Simulation summary

Compound, Method, Remark, Common logarithm of the desorption rate coefficient k_des in s⁻¹ at 200 °C, Common logarithm of the desorption rate coefficient k_des in s⁻¹ at 300 °C, Common logarithm of the desorption rate coefficient k_des in s⁻¹ at 400 °C
Al(CH3)F2 adsorbed on Ru(0001), detailed balance with unit sticking on optB88-vdW//rev-vdW-DF2, "the same calculation in rev-vdW-DF2 missed its lab check on binding energies; some starts fell apart, so it may be short-lived", 2.2, 4.8, 6.5
MoF6(ads) on hex. MoSi2(10-11) (Si-term.), detailed balance with unit sticking on optB88-vdW//rev-vdW-DF2, the same calculation in rev-vdW-DF2 missed its lab check on binding energies; the surface itself rearranges, -7.0, -3.2, -0.6
CH3F on the (111) surface of molybdenum, detailed balance with unit sticking on optB88-vdW//rev-vdW-DF2, the same calculation in rev-vdW-DF2 missed its lab check on binding energies, 10.3, 10.9, 11.3
IrF6 on the (211) surface of iridium, detailed balance with unit sticking on optB88-vdW//rev-vdW-DF2, "the same calculation in rev-vdW-DF2 missed its lab check on binding energies; some starts fell apart, so it may be short-lived", -15.7, -10.2, -6.3
C2H2 on the (211) surface of rhodium, detailed balance with unit sticking on rev-vdW-DF2, this method missed its lab check on binding energies, -16.0, -10.2, -6.2
NH3 adsorbate on a Si/Ti-terminated (131) slab of C54-type TiSi2 (bulk axes a < b < c), detailed balance with unit sticking on RPBE//rev-vdW-DF2, the same calculation in rev-vdW-DF2 missed its lab check on binding energies, 5.0, 6.6, 7.8
single-atom I adsorbate on the mixed Al+Rh termination of RhAl(110), detailed balance with unit sticking on r²SCAN+rVV10//rev-vdW-DF2, the same calculation in rev-vdW-DF2 missed its lab check on binding energies, -20.5, -14.5, -10.3
CH3NC(CH3)NCH2 adsorbed on Al-terminated RuAl(100), detailed balance with unit sticking on RPBE//rev-vdW-DF2, the same calculation in rev-vdW-DF2 missed its lab check on binding energies, -4.6, -0.4, 2.5
SiCl3I adsorbed on the Si-terminated CoSi2(111) surface, detailed balance with unit sticking on rev-vdW-DF2, this method missed its lab check on binding energies, 12.2, 12.9, 13.4
"SiCl2I2 adsorbed at the Ni-terminated (100) face of δ-Ni2Si, with axes b < a < c", detailed balance with unit sticking on optB88-vdW//rev-vdW-DF2, "the same calculation in rev-vdW-DF2 missed its lab check on binding energies; some starts fell apart, so it may be short-lived", -0.2, 2.8, 4.9
RuO2 adsorbate on Ru/Si-terminated RuSi(110) in the CsCl structure, detailed balance with unit sticking on rev-vdW-DF2, this method missed its lab check on binding energies; the surface itself rearranges, -33.7, -24.7, -18.4